Computed values

Crystal	Symmetry	Case	Functional	Lattice constant a [Å]	Lattice constant c [Å]	Density [g/cm³]	Mean distance to the nearest neighbour [Å]	Shortest distance from O to its first shell of neighbours [Å]	Longest distance from O to its first shell of neighbours [Å]
rhombohedral In3AlO6	R3, rhombohedral	+2.4% (0001) biaxial strain	DFT-PBE	5.521	13.98	6.308	2.042	1.961	2.333